ordered In0.5Ga0.5Te (R-3m) | HSE | formation energy -0.29 eV atom⁻¹
NiAl3 (C2/m), uniaxial strain ∥ [100]: +1% | HSE (remark: doubtful: it relaxed to a cell whose proportions differ from the given one's by over 8%) | calculated band-gap energy 0.00 eV [expt.: unstrained NiAl3 (Pnma): band gap = 0 eV (metallic, no gap)]